Within G0W0@ωB97X-D3(BJ)//ωB97X-D3(BJ), gaseous W(PF3)4 (name: tetrakis(trifluorophosphine)tungsten) (remark: not checked against measurements) is found to have a binding energy of occupied level 7 (counted from the highest, with levels of like energy grouped) of 15.3 eV, a binding energy of occupied level 8 (counted from the highest, with levels of like energy grouped) of 15.7 eV, a binding energy of occupied level 9 (counted from the highest, with levels of like energy grouped) of 16.0 eV, a binding energy of occupied level 10 (counted from the highest, with levels of like energy grouped) of 16.5 eV, a binding energy of occupied level 11 (counted from the highest, with levels of like energy grouped) of 17.0 eV and a binding energy of occupied level 12 (counted from the highest, with levels of like energy grouped) of 17.6 eV.
Within RPBE, Mg hopping along the Al/TiN coincidence interface (Al(111) ∥ TiN(111), Ti-terminated) (13:12 heterointerface supercell, azimuthal angle 16.1°, misfit strain of -1.7% and -1.7% accommodated in TiN) (remark: the same calculation in r2SCAN missed its lab check; an idealized interface) is found to have a migration barrier of the pair of substitutional Mg and a vacancy on Al sites (along [-101]) of 0.63 eV and a migration barrier of the pair of substitutional Mg and a vacancy on Al sites (along [1-21]) of 0.63 eV.